GaCu3S4 [P2221, #17] was studied in r²SCAN, where its B0 equals 88 GPa.

Within r²SCAN+rVV10, Na2SbAsSe4 [C2, #5] is found to have a B0 of 26 GPa.

SnPbS2 [P21/c, #14] was studied in r²SCAN+rVV10, where its B0 equals 34 GPa.

Within r²SCAN, CdPd5S [P4/mmm, #123] is found to have a B0 of 154 GPa.

Within r²SCAN, ordered La2Hf0.5Ti0.5NbO3N3 [P1, #1] is found to have a B0 of 170 GPa.

Mg5N2S2 [P-3m1, #164] was studied in r²SCAN+rVV10, where its B0 equals 101 GPa.

RbTlAl2O4 [R3] was studied in r²SCAN, where its B0 equals 79 GPa.

Within r²SCAN, LaZn2Ga2 [I4/mmm] is found to have a B0 of 80 GPa.

CuLiH2 [R-3m, #166] was studied in r²SCAN, where its B0 equals 38 GPa.

AlRe2YC [Cmcm, #63] was studied in r²SCAN, where its B0 equals 190 GPa.

Within r²SCAN, WTiO5 [Cm, #8] is found to have a B0 of 146 GPa.

NbAg3Se4 [P-43m, #215] was studied in r²SCAN+rVV10, where its B0 equals 25 GPa.

AlHo2 [Pnma, #62] was studied in r²SCAN, where its B0 equals 59 GPa.

Ca4Cu3NiV4O20H4 [P-1, #2] was studied in r²SCAN, where its B0 equals 93 GPa.

Within r²SCAN, GaTi3N2 [P63/mmc] is found to have a B0 of 196 GPa.

Cs3RbSnO4 [P21/c] was studied in r²SCAN, where its B0 equals 30 GPa.